Calculated properties

La2PtAl3 in R-3m, Zn substituting for Al, 1 in 12 by r2SCAN meta-GGA => cell parameter a 5.646 angstrom, c-axis length 13.73 angstrom, mean dopant-site bond length (CN = 6) 2.830 angstrom, relative variation of the volume per atom -0.407 %
Mg2Rh5CoB2 (magnesium rhodium cobalt boride) in P4/mbm by r2SCAN meta-GGA => cell parameter a 9.317 angstrom, c-axis length 2.899 angstrom
intermetallic Ca2PdIn in P4/mmm by r2SCAN meta-GGA (remark: doubtful: the k-mesh, or the interpolation on it, may be too coarse) => cell parameter a 3.544 angstrom, c-axis length 7.909 angstrom
P2Se in P21/m, I substituting for Se, 1 in 8 by r2SCAN+D3(BJ) => cell parameter a 5.269 angstrom, b-axis length 3.414 angstrom, c-axis length 7.587 angstrom, mean dopant-site bond length (CN = 2) 2.812 angstrom, relative variation of the volume per atom 2.968 %
Zr2VAl3 in R-3m by DFT (PBEsol) => cell parameter a 5.280 angstrom, c-axis length 12.88 angstrom
orthorhombic copper germanate in Pmma, Fe replacing Ge (FeGe), 1 out of 6 by r2SCAN+rVV10 (remark: not the ground state) => cell parameter a 8.172 angstrom, b-axis length 2.941 angstrom, c-axis length 4.804 angstrom, mean dopant-site bond length (CN = 4) 1.871 angstrom, relative variation of the volume per atom -0.885 %
beta-Ti3Au, Mo replacing Au (MoAu), 25% Mo substitution by r2SCAN meta-GGA => cell parameter a 5.087 angstrom, mean dopant-site bond length (CN = 12) 2.808 angstrom, relative variation of the volume per atom 0.111 %
FePd2O6 (iron palladium oxide), Pt replacing Pd (PtPd) in a sheet, 1 out of 8 by r2SCAN meta-GGA (remark: doubtful: the cells may be in different spin or electronic states, so their differences needn't come from the stated change) => cell parameter a 5.208 angstrom, height difference Δz between the highest and lowest atoms 1.970 angstrom, mean dopant-site bond length (CN = 6) 1.988 angstrom, relative variation of the area per atom -0.059 %